Simulation summary

BaMn2PN in Cmcm; r²SCAN (remark: elastically unstable); stiffness coefficient c11 111 GPa; stiffness coefficient c12 26.3 GPa; stiffness coefficient c13 36.0 GPa; stiffness coefficient c22 102 GPa; stiffness coefficient c23 23.4 GPa; stiffness coefficient c33 126 GPa
LaY3Cu2 in P4/mmm; r²SCAN; EFG Vzz (La) -11.8 ×10²¹ V/m²; lanthanum electric field gradient (EFG) asymmetry parameter 0.00; La quadrupolar coupling magnitude 58.9 MHz; highest La NQR frequency 12.6 MHz; EFG Vzz (Cu) 0.49 ×10²¹ V/m²; copper electric field gradient (EFG) asymmetry parameter 0.00
C8H12Cl2N2O2 in P-1; r2SCAN+rVV10; hole mass along the a-axis 2.2 m₀
Pu2Ir3Al in R-3m; r²SCAN; DOS at EF with SOC 0.89 per eV per atom